Crystal; System; Functional; Number of gauche defects in the tails [per cell]; Average number of bonds formed with the substrate [per molecule]; Average adsorbate–substrate bond length d(O–Ag) [angstrom]
bare (111)-oriented silver surface; ordered monolayer of the phosphonic acid C8H19O3P (R-PO(OH)2 → RPO3* + H2, R = octyl), 2-molecule cell, 3.97 molecules/nm²; rev-vdW-DF2; 0; 4.5; 2.29